Simulation summary

According to r²SCAN+U+rVV10, monoclinic strontium cadmium manganese chloride SrCdMn2Cl8 (#10) has a number of 4d electrons per cadmium atom in filled states of 10, a mean energy of the filled cadmium 4d states measured from the valence band edge of -7.20 eV, a number of 3d electrons per manganese atom in filled states of 5.2, a mean energy of the filled manganese 3d states measured from the valence band edge of -2.70 eV, a number of 3p electrons per chlorine atom in filled states of 5.7 and a mean energy of the filled chlorine 3p states measured from the valence band edge of -2.06 eV.
According to r²SCAN, hexagonal potassium niobium fluoride K3NbF8 (#186) has a distance to the convex hull of 0.0 meV atom⁻¹, a cohesive energy of 4.65 eV/atom and a theoretical density of 3.29 g/cm3.